Simulation summary

- 4H-CSi (P63mc), iridium at the silicon position (IrSi), 4H polytype, charge 0, spin 1/2, on the hexagonal site of Si, about Cs symmetry, nucleus: Si with 4 C at 1.88 to 1.90 Å, 3.1 Å from the atom with the most spin, mean of 2 alike: r2SCAN on HSE06 geometries (remark: the isotropic part lacks core polarization) isotropic ²⁹Si hyperfine coupling a -11.9 MHz, axial ²⁹Si hyperfine coupling b (A∥ = a + 2b) -0.80 MHz
- diamond cubic Si, fluorine interstitial defect adjacent to substitutional sulfur (F_i–S_Si), charge 0, spin 1/2, about Cs symmetry, nucleus: Si with 1 S at 2.31 Å and 3 Si at 2.33 to 2.36 Å, with the most spin, mean of 2 alike: PBEsol on HSE06 geometries (remark: probably depends on the cell's size; sensitive to the k-mesh; the isotropic part lacks core polarization) isotropic ²⁹Si hyperfine coupling a -4.58 MHz, axial ²⁹Si hyperfine coupling b (A∥ = a + 2b) -5.22 MHz